Calculated properties

Within ωB97M-V/C-PCM//B3LYP-D4, the silicon nitride wet-etch step in which water, aided by H₃PO₄, cleaves the Si-N bond of the model cluster Si(NH₂)₂F-N(SiH₃)₂ in aqueous solution (microsolvated by 3 extra waters, 1 mol/L etchant, associative route) (remark: this method missed its lab check) is found to have a Gibbs free energy of the reactant complex relative to the separated reactants at 25 °C of 35.7 kJ/mol, a free energy of the Si–O bond-forming transition state TS1 relative to the isolated reactants at 25 °C of 33.3 kJ/mol, a ΔG for forming the first intermediate, an adduct, from the separate reactants at 25 °C of 14.9 kJ/mol, a second-intermediate free energy referenced to the free reactants (adduct, 25 °C) of -8.5 kJ/mol, a free energy of the H-transfer transition state TS3 relative to the isolated reactants at 25 °C of -1.7 kJ/mol and a ΔG(INT3, adduct) vs. separated reactants at 25 °C of -34.3 kJ/mol. Within ωB97M-V/C-PCM//B3LYP-D4, the aqueous cleavage of the Al-N bond of Al(OH)2(H2O)-NHAl(OH)2(H2O) (a cluster model of AlN) by water (3 further explicit waters, in pure water, hydrolysis) (remark: this method missed its lab check; includes the metal's uptake of water; the metal may hold too few waters; forms with a further bridge, which can be much lower, were left out) is found to have a Gibbs free energy of the reactant complex relative to the separated reactants at 25 °C of -19.7 kJ/mol, a Gibbs free energy of activation for Al–N bond cleavage at 25 °C relative to the separated reactants of 38.3 kJ/mol and a ΔG of the product complex vs. separated reactants (25 °C) of -57.7 kJ/mol. the oxidative reaction of the ClO⁻ ion with the Ge–Ge linkage of GeH₂(GeH₃)–GeH₃ (a molecular model of germanium) in aqueous medium (one-step oxidation, [etchant] = 1 M, 3 extra explicit H2O) was studied in LC-ωPBE-D3(BJ)/SMD//B3LYP-D4 (remark: this method missed its lab check), where its Gibbs free energy of the reactant complex relative to the separated reactants at 25 °C equals 28.8 kJ/mol, its Gibbs energy of the transition state relative to the separated reactants (2 Ge-O bonds form, Ge-Ge breaks and O-Cl breaks, 25 °C) equals 161.1 kJ/mol and its ΔG of the product complex vs. separated reactants (25 °C) equals -302.4 kJ/mol. neutral Si–O bond hydrolysis in Si(OH)₂F–OSiH₃ (SiO₂ cluster model) in water (associative pathway in pure water, 3 extra explicit H2O) was studied in DLPNO-CCSD(T)/CBS//B3LYP-D4 plus ωB97M-V/SMD solvation (remark: this method missed its lab check), where its Gibbs free energy of the reactant complex relative to the separated reactants at 25 °C equals 13.0 kJ/mol, its free energy of the Si–O bond-forming transition state TS1 relative to the isolated reactants at 25 °C equals 39.0 kJ/mol, its ΔG for forming the first intermediate, an adduct, from the separate reactants at 25 °C equals 33.1 kJ/mol, its second-intermediate free energy referenced to the free reactants (adduct, 25 °C) equals 57.8 kJ/mol, its free energy of the H-transfer transition state TS3 relative to the isolated reactants at 25 °C equals 61.4 kJ/mol and its ΔG(INT3, adduct) vs. separated reactants at 25 °C equals 58.2 kJ/mol. Within ωB97M-V/SMD//B3LYP-D4, the aqueous oxidation of the Si-H bond of Si-H at a corner of a ten-atom cage cut from silicon and capped with H, as on a (111) face (a cluster model of silicon) by H2O2 (stepwise oxidative pathway, 1 M etchant, 3 added explicit waters) (remark: this method missed its lab check) is found to have a Gibbs free energy of the reactant complex relative to the separated reactants at 25 °C of 27.7 kJ/mol, a ΔG(INT) vs. separated reactants (adduct, 25 °C) of 105.9 kJ/mol, a ΔG(TS2) vs. separated reactants (H–O forming, Si–H and O–O breaking, 25 °C) of 145.6 kJ/mol and a ΔG of the product complex vs. separated reactants (25 °C) of -378.8 kJ/mol. Within DLPNO-CCSD(T)/CBS//B3LYP-D4 plus ωB97M-V/SMD solvation, the reaction of Si(NH₂)₂F-NHSiH₃ (SiN cluster model) with liquid water to break the Si-N bond (associative pathway in pure water, 2 extra explicit H2O) (remark: this method missed its lab check) is found to have a Gibbs free energy of the reactant complex relative to the separated reactants at 25 °C of 21.3 kJ/mol, a free energy of the Si–O bond-forming transition state TS1 relative to the isolated reactants at 25 °C of 47.5 kJ/mol, a ΔG for forming the first intermediate, an adduct, from the separate reactants at 25 °C of 47.1 kJ/mol, a relative Gibbs energy of TS2 (3 H transfers, 25 °C, separated reactants = 0) of 80.4 kJ/mol, a second-intermediate free energy referenced to the free reactants (adduct, 25 °C) of -21.7 kJ/mol and a ΔG(INT3, adduct) vs. separated reactants at 25 °C of 39.1 kJ/mol. W–O bond cleavage in WO₂(OH)-OWO₂OH (a cluster model of WO₃) by OH⁻ in aqueous solution (reactants plus 2 explicit H2O, etchant conc. 1 M, hydrolysis route) was studied in ωB97M-V/C-PCM//B3LYP-D4 (remark: this method missed its lab check; includes the metal's uptake of water; the metal may hold too few waters; forms with a further bridge, which can be much lower, were left out), where its Gibbs free energy of the reactant complex relative to the separated reactants at 25 °C equals -128.6 kJ/mol, its Gibbs free energy of activation for W–O bond cleavage at 25 °C relative to the separated reactants equals -134.2 kJ/mol and its ΔG of the product complex vs. separated reactants (25 °C) equals -131.3 kJ/mol. neutral Sn–O bond hydrolysis in Sn(OH)₃–OSn(OH)₃ (SnO₂ cluster model) in water (1 further explicit water, in pure water, hydrolysis) was studied in ωB97M-V/SMD//B3LYP-D4 (remark: this method missed its lab check; includes the metal's uptake of water; the metal may hold too few waters; forms with a further bridge, which can be much lower, were left out), where its Gibbs free energy of the reactant complex relative to the separated reactants at 25 °C equals -34.3 kJ/mol, its Gibbs free energy of activation for Sn–O bond cleavage at 25 °C relative to the separated reactants equals -2.4 kJ/mol and its ΔG of the product complex vs. separated reactants (25 °C) equals -3.1 kJ/mol.